Task: estimate the r²SCAN result for W grain-boundary diffusion in the (20-21)[1-210] symmetric tilt GB of HCP Ru (remark: this method missed its lab check).
Answer: migration energy of the substitutional tungsten–ruthenium vacancy complex along [1-210] 1.29 eV and migration energy of the substitutional tungsten–ruthenium vacancy complex along [10-1-4] 2.53 eV

Task: estimate the RPBE result for W diffusion along the coincidence interface of Ru(0001) with bcc Ta(110) (commensurate 6:5 supercell, rotated 19.5°, with Ta strained 0.2%/-1.8%) (remark: the same calculation in r2SCAN missed its lab check; an idealized interface; metastable, as the host can rebuild around the defect).
Answer: migration energy of the substitutional tungsten–ruthenium vacancy complex along [2-1-10] 2.07 eV and migration energy of the substitutional tungsten–ruthenium vacancy complex along [01-10] 2.25 eV